{"compound": "Zn6CuZr2", "system": "(0001) thin film, thickness ≈ 11 Å, indices referred to the ordered cell, Hg substituted for the outermost Zn", "method": "DFT (PBEsol)", "density of states within about 0.2 eV of the Fermi level [states/eV per atom]": 0.698}
{"compound": "VRh6Ga", "space_group": "P4/mmm", "system": "Ir substituting for Rh (next to 8 Rh and 4 V), 1 in 24", "method": "r2SCAN meta-GGA", "density of states within about 0.4 eV of the Fermi level [states/eV per atom]": 0.824}
{"compound": "Pb2PtCaO6", "space_group": "Cmmm", "method": "r²SCAN+SOC", "density of states within about 0.4 eV of the Fermi level [states/eV per atom]": 0.230}
{"compound": "In5P3Sb2", "space_group": "C2", "system": "neutral Sb antisite on the P site (site 1 of 2), 30 atoms per supercell, pure elements as reference", "method": "HSE06 hybrid DFT", "remark": "doubtful: it includes the strain energy of another functional's geometry", "defect formation energy [eV]": 0.3}
{"compound": "HgCa2I4", "space_group": "R-3m", "system": "neutral Ca monovacancy, simulation box of 28 atoms", "method": "HSE06 hybrid DFT", "remark": "doubtful", "calculated widest gap near the Fermi level [eV]": 1.711}
{"compound": "VSn2S5Se", "space_group": "Cm", "system": "sheet, 2 layers", "method": "MGGAC", "largest spin moment on one atom [μB]": 1.280}
{"compound": "Sc5Co4Cu", "space_group": "P4/mmm", "system": "(101) surface, 12.0 Å film", "method": "DFT-LDA", "work function [eV]": 3.7}
{"compound": "CdZn3S4", "space_group": "R3m", "system": "(11-20) surface, 5.8 Å film", "method": "r2SCAN meta-GGA", "surface energy [J/m2]": 0.5}